underdense amorphous InGaZnO4 of density 5.24 g/cm³, Zn atom (bonded to 4 O; 2.14 Å from the defect) at an O vacancy (charge +2; the missing O was bonded to 1 In, 1 Ga and 1 Zn; nearest metals In at 1.8 Å, Zn at 2.1 Å, Ga at 2.5 Å, Zn at 2.8 Å and Zn at 3.1 Å) / LAK on r2SCAN geometries (remark: such values missed their lab check; a learned potential made the glass; includes a lasting rearrangement of the glass) / electric quadrupole interaction constant C_Q(⁶⁷Zn): 37.3 MHz